Calculated properties

The substitutional-interstitial Rh-O pair (Rh on the Cu site) in cubic Cu (Fm-3m, No. 225) (cell with 108 lattice sites, defect–defect distance 3.06 Å, 3 bridging host atoms, O 6-fold coordinated to Cu) was studied in PBEsol on rescaled r²SCAN geometries (remark: not checked against measurements), where its binding energy (positive for attraction) equals -0.057 eV.
Within DFT-r2SCAN, the interstitial O-O pair in cubic AlRu (Pm-3m, No. 221) (CsCl type structure, 108-site supercell, 2.83 Å apart, sharing no host neighbours, each O beside 2 Al) (remark: not checked against measurements; the interaction reaches far, so further shells and periodic images may matter) is found to have a binding energy (positive for attraction) of -0.221 eV.
Within RPBE on r²SCAN+rVV10 geometries, one Sc atom on free-standing monolayer 1H-WS2 with one W vacancy (remark: the same calculation in r2SCAN+rVV10 missed its lab check) is found to have an E<sub>sheet</sub> + E<sub>free</sub> atom − E<sub>sheet</sub>+atom at the most stable site of 9.56 eV and a lowest-energy-site energy with respect to an adatom on the pristine monolayer of -8.38 eV.
The Ru-N pair (Ru on Al's site and interstitial N) in Al (Fm-3m) (108-site supercell) was studied in DFT-r2SCAN (remark: not checked against measurements; may not be converged with the k-mesh), where its binding energy of the lowest-energy configuration found (positive = attractive) equals 0.037 eV.